First-principles data

gaseous Se(NH2)2, name: diamidoselenium by r2SCAN-D4//ωB97X-D3(BJ) (remark: not checked against measurements; the ion is at best metastable) -> anion vertical detachment energy 1.35 eV
otherwise H-covered Si(001)-2×1 with unrebonded SB steps, reaction SiH3CH3(g) → SiH3* + CH3* (dissociative adsorption) at two neighbouring atoms of a step's edge (bare Si and bare Si), 4.73 nm² cell by rev-vdW-DF2//r2SCAN+rVV10 (remark: r2SCAN+rVV10 missed its lab check on barriers; a spin crossing wasn't calculated; its electronic state is in doubt) -> activation barrier (from the adsorbed state) 0.97 eV, overall barrier (largest rise from any state to a later one) 0.97 eV
amorphous InGaZnO4, Zn atom (bonded to 4 O; 2.48 Å from the defect) at interstitial H (charge -1; as a hydroxyl; nearest metals Zn at 2.5 Å, Ga at 2.6 Å, Ga at 2.6 Å, Zn at 2.7 Å and In at 3.0 Å) by DFT (r2SCAN) (remark: not checked against measurements; a learned potential made the glass; it may ionize in a larger cell; metals trap two of the electrons, and in HSE06 such forms are almost never as stable as charge +1; includes a lasting rearrangement of the glass; without the cell's charged background, about 0.2 eV higher per unit of positive charge; with the core hole its sign may differ) -> initial-state Zn 1s binding-energy shift (relative to its element's mean in the defect-free film) -0.08 eV, initial-state Zn 1s binding-energy shift (relative to the same atom without the defect) 0.23 eV
dissociation of adsorbed cyclo[C(CCH)CHCH(O)CHCH] into cyclo[C(CC)CHCH(O)CHCH]* and H* on Ru(10-11) by r2SCAN+rVV10//rev-vdW-DF2 (remark: the same calculation in rev-vdW-DF2 missed its lab check) -> activation barrier from the adsorbed reactant 0.71 eV
product-side complex on the gas-phase ligand-exchange pathway from RhF6 + AlH3 to RhHF5 + AlH2F, spin multiplicity 4 by r2SCAN-D4//ωB97X-D3(BJ) (remark: not checked against measurements) -> enthalpy at 298 K relative to the separated reactants -548.5 kJ/mol
gaseous C7F8, name: octafluorotoluene by binary-encounter-Bethe (BEB) theory on Hartree-Fock orbitals with an ωB97M-V threshold (remark: not checked against measurements) -> electron energy at the peak of the ionization cross section 114 eV
Hf0.5Zr0.5O2, tetragonal, S.G. P42/nmc, cation sites 6.25% Gd and 6.25% Ta, relaxed lattice parameters and positions (zero stress), one Hf14Zr14Gd2Ta2O64 SQS, no configurational averaging by r2SCAN+rVV10 -> mean Bader charge of Gd 2.23 e, mean Bader charge of Hf 2.74 e, mean Bader charge of Zr 2.70 e, mean Bader charge of Ta 3.00 e, mean Bader charge of O -1.35 e
BP in F-43m, antiphase boundary on (112), mean of two inequivalent boundaries by LDA on r2SCAN geometries (remark: not checked against measurements) -> fault energy 999 mJ/m²
tetragonal (P42/nmc) HfO2 with Ga on 18.8% of the cation sites and compensating vacancies on 4.69% of the O sites, stress-free, one quasi-random Hf26Ga6O61 cell by DFT-PBEsol (remark: not checked against measurements; the tetragonal cell is distorted, and is tetragonal only on average) -> mean optical permittivity 4.90
the aqueous conversion of [MoO2(C3H3O4)(OH)(H2O)] (distorted octahedral, singlet, ligand bound by 2 carboxyl O, protonated at carboxyl O) to [MoO2(C3H3O4)(OH)(H2O)] (octahedral, singlet, ligand bound by 2 carboxyl O, protonated at carboxyl O), ligand, in any protonation state: malonate by LC-ωPBE-D3(BJ)/SMD//B3LYP-D4 with no outer waters (remark: not checked against measurements) -> standard Gibbs energy change at 25 °C -2.1 kJ/mol
interstitial F in amorphous In-Ga-Zn oxide (In:Ga:Zn = 2:1:3), charge -1, as a fluoride ion, with F bonded to Zn at 1.94 Å, In at 2.35 Å by DFT (r2SCAN) (remark: a learned potential made the glass) -> highest harmonic wavenumber of the defect's atoms, with the host held 387 cm-1, Bader charge of that F -0.81 e
4H-SiC in P63mc, interstitial C, net spin 1 μB at charge -1 and 0 μB at charge -2 by HISS + one-dimensional multiphonon theory with HSE06 coupling (remark: such values missed their lab check badly, and real capture can be far faster) -> direct multiphonon capture cross-section at 300 K (electron capture at charge -1) 1.6e-16 cm²
Ge-doped polar orthorhombic ZrO2 (Pca2₁) with Ge on 6.25% of cation sites, 0% biaxially strained (111) film, disorder represented by a single Zr30Ge2O64 SQS, concerted polarization flip, polar and spacer layers exchanging roles by r2SCAN+rVV10 (remark: this method missed its lab check; real films switch at far lower fields) -> intrinsic coercive field from the path's steepest slope (forward) 6.0 MV/cm, intrinsic coercive field from the path's steepest slope (backward) 6.0 MV/cm
vitreous GeS2, reaction S-S + HF → S-F + H-S of one molecule with one S-S bond, at one 2.02 Å bond picked for a low product and as typical, with the attacked S bonded to 1 S and 1 Ge, and the leaving S to 1 S and 1 Ge at an angle of 105° to the bond, in the product by r2SCAN+rVV10 (remark: a learned potential made the glass) -> Bader charge of the attacked S 0.19 e, Bader charge of the leaving S -0.26 e, Bader charge of the molecule's F -0.65 e, Bader charge of the transferred H 0.02 e
(Ca, Nb) co-doped layered hexagonal GaN with 4.17% Ca and 2.08% Nb on the cation sites, layers held flat, relaxed lattice parameters and positions (zero stress), one Ga45Ca2NbN48 SQS, no configurational averaging by r2SCAN+rVV10 -> effective coordination number of Ga 3.6, mean bond length of Ga 1.950 Å, effective coordination number of Ca 4.6, mean bond length of Ca 2.242 Å, effective coordination number of Nb 4.0, mean bond length of Nb 1.978 Å
gas-phase dissociative ionization e⁻ + NEt3 → NEt2 + C2H5⁺ + 2 e⁻, parent molecule: triethylamine by r2SCAN-D4//ωB97X-D3(BJ) -> thermochemical threshold energy at 0 K 10.99 eV
AlH(CH3)2_ad → AlH(CH3)_ad + CH3_ad on Ru-precovered RuAl(100) (Al-term., 22.3 Ru_ad/nm²), 1.07 nm² of surface per periodic cell by optB88-vdW//rev-vdW-DF2 (remark: the same calculation in rev-vdW-DF2 missed its lab check on clean surfaces' barriers; the barrier may be far too high, as the path may not begin at the reactant's lowest pose; the program warned about an electronic state; the layer is metastable; further bonds break past the saddle) -> energy of the transition state relative to the gas-phase reactant -3.69 eV, energy of the transition state less that on the clean surface, both relative to the gas -2.37 eV
ZnO (P63mc) with Mo on 2.78% of the Zn sites (1.2×10²¹ cm⁻³), periodic array of neutral dopants, at the undoped r2SCAN lattice, site symmetry 3m, no spin-orbit coupling by HSE06 on r2SCAN geometries (remark: this method missed its lab check; the Fermi level is uncertain) -> Fermi level above the valence band edge 3.985 eV, rise of the absorption edge 1.657 eV
gaseous NiHBr⁻, doublet, anion of: bromohydridonickel by ωB97X-D3(BJ) -> Hirshfeld charge on the Ni atom -0.24 e, Hirshfeld charge on the H atom -0.24 e, Hirshfeld charge on the Br atom -0.52 e, Hirshfeld spin population on the Ni atom 1.01, Hirshfeld spin population on the H atom -0.01, Hirshfeld spin population on the Br atom 0.00
rutile TiO2 in P42/mnm, Al on Ti's site next to a vacancy of O, charge +2, spin 1/2, about C1 symmetry, nucleus: Ti with 6 O at 1.87 to 2.18 Å, 2.18 Å from the atom with the most spin by hybrid DFT (HSE06) -> principal ⁴⁷Ti hyperfine value (smallest in size) 2.46 MHz, principal ⁴⁷Ti hyperfine value (middle in size) 2.76 MHz, principal ⁴⁷Ti hyperfine value (largest in size) 2.96 MHz, core-polarization part of the isotropic ⁴⁷Ti hyperfine coupling -0.81 MHz
Al monovacancy on the Al termination of CsCl-type OsAl(111), most stable bulk-truncated termination by r2SCAN + transition-state theory with r2SCAN vibrations (remark: this method missed its lab check on pure metals' adatoms; its lowest form is Os vacancy plus Os on Al's site; this ideal face wouldn't be stable in equilibrium; uses lower magnetic states in which it wasn't relaxed) -> log10 of the defect's own diffusion coefficient in cm²/s at 300 °C -19.7
non-crystalline Al2O3 with 7.2 surface OH groups per square nanometer, reaction [C6H13S]* + MoCl5 → Cl* + [C6H13S]MoCl4 at a full inhibitor layer of hexanethiol (bound by HexSH + OH* → C6H13S* + H2O; 4.5 per nm²), cell footprint 1.11 nm², gas pressure set to 10 Pa by transition-state theory on rev-vdW-DF2//r2SCAN+rVV10 (remark: not checked against measurements; from a constrained structure, not a true saddle; one patch of a glass that a learned potential made; the separated products may be too high; the slab has a lower form; the top may be a constrained point on the way into the layer; with estimated vibrations) -> log10 of the net rate per site in s⁻¹, ignoring competing reactions (250 °C) -7.0, log10 of the net rate per site in s⁻¹, ignoring competing reactions (400 °C) -6.0, log10 of the net rate per site in s⁻¹, ignoring competing reactions (550 °C) -5.3
Si3Ge:Sn (P-4m2, [Sn] = 1.9×10²⁰ cm⁻³, 1.56% of Ge sites), ordered alloy, neutral dopants in a periodic supercell, undoped r2SCAN lattice parameters, without SOC by LAK on r2SCAN geometries (remark: the same calculation in HSE06 missed its lab check) -> calculated change in the band gap on doping (between the host-like band edges) -0.009 eV
initially clean Al(110) after adsorption of 26.7 O atoms per nm², reaction O(g) → O(surface), simulation cell with a 0.90 nm² cross-section parallel to the surface by r2SCAN+rVV10 (remark: this method missed its lab check; a rebuilt layer, which a real surface needn't reach) -> mean reaction energy (from zero up to this coverage) -8.00 eV
dissociation of adsorbed MoO2I2 into MoOI2* and O* on Si-terminated Mo3Si(110) by RPBE//rev-vdW-DF2 (remark: it probably has a faster way to split) -> activation barrier from the adsorbed reactant 0.67 eV, energy of the transition state relative to the gas-phase reactant -1.11 eV
unsupported (111) nanosheet comprising 5 cationic layers of orthorhombic Pca21-Hf0.5Zr0.5O2, polar c axis, alternating Hf and Zr planes, 1 O adsorbed as peroxide on each surface per 45 Å² cell by r2SCAN+rVV10 (remark: not checked against measurements; includes the effect of the field from its faces' net charge) -> excess energy per surface area (mean of both faces, relative to the crystal and free O2 at 0 K) 1.691 J/m², energy relative to the bulk monoclinic (P21/c) phase and free O2 at 0 K 517.7 meV per cation, energy change from the bare film (per O added as a peroxide, taking up O2, negative if favorable) 0.081 eV
gas-phase reaction S(OH)⁻ → S⁻ + OH by ωB97M-V//ωB97X-D3(BJ) (remark: not checked against measurements) -> dissociation energy at 0 K 2.82 eV
amorphous In-Zn oxide (In:Zn = 1:2), Zn atom (neighbours O at 1.90, 1.91 and 2.06 Å; nearest metal Zn at 2.86 Å; 1.9 Å from the defect) at an O vacancy (charge +1; the missing O was bonded to 1 In and 2 Zn; nearest metals Zn at 1.9 Å, In at 2.0 Å, Zn at 2.9 Å, Zn at 3.3 Å and Zn at 3.4 Å) by DFT (r2SCAN) (remark: not checked against measurements; a learned potential made the glass; it may ionize in a larger cell; the isotropic part lacks core polarization; this form is never the stable one in HSE06) -> isotropic ⁶⁷Zn hyperfine coupling 102 MHz, principal ⁶⁷Zn hyperfine value (smallest in size) 94.0 MHz, principal ⁶⁷Zn hyperfine value (middle in size) 99.0 MHz, principal ⁶⁷Zn hyperfine value (largest in size) 112 MHz
bridged organosilica glass (SiCOH) with 25% CH2 and 75% O bridges (simulated as Si32C16O48H32), reaction Si-O + H2 → Si-H + H-O of one molecule with one Si-O bond, 3 typical bonds, averaged by r2SCAN on r2SCAN+rVV10 geometries (remark: the same calculation in r2SCAN+rVV10 missed its lab check on reaction energies; the glass is a bond-switching model) -> reaction energy (from the free gas and the empty glass, negative if favourable) 1.88 eV
pristine Pt(111), one impact of a neutral 6.8 eV Xe atom, incident axis tilted 30° from the surface normal, two top-layer Pt atoms 0.92 and 1.86 Å off axis, slab T = 0 K, depth from the top host atom (+ below, − above) by r2SCAN molecular dynamics (remark: one trajectory, not a mean) -> distance from the projectile to its nearest atom (at 119.8 fs) 2.19 Å, distance from the projectile to its nearest atom (at 161.8 fs) 2.83 Å, distance from the projectile to its nearest atom (at 197.8 fs) 3.21 Å, distance from the projectile to its nearest atom (at 233.8 fs) 3.66 Å, distance from the projectile to its nearest atom (at 269.8 fs) 4.16 Å, distance from the projectile to its nearest atom (at 305.8 fs) 4.68 Å
adatom of H on free-standing monolayer MoS2 (2H) under 2% biaxial tension by hybrid DFT (HSE06) (remark: not checked against measurements) -> formation energy when neutral (from H2 gas) 1.49 eV
reaction Ti(CH3CH(CH3)O)3(CH3C(CH3)O)* → Ti(CH3CH(CH3)O)3* + CH3C(CH3)O* on Al-terminated γ-TiAl(110) by optB88-vdW//rev-vdW-DF2 (remark: this method puts whole depositions too far uphill) -> reaction energy (each species adsorbed separately) 0.13 eV